First-principles data

Crystal & Symmetry & Functional & Volume per atom [Å³/atom] \\
\hline
NbSeCl & C2/m, No. 12 & r2SCAN+D4 & 21.9 \\
Zr3O4F4 & Cmmm & r²SCAN & 13.9 \\
DyAlO3 & P6_3/mmc, No. 194 & r²SCAN & 11.8 \\
Ba2MoO5 & Pna2_1, No. 33 & r²SCAN & 15.5 \\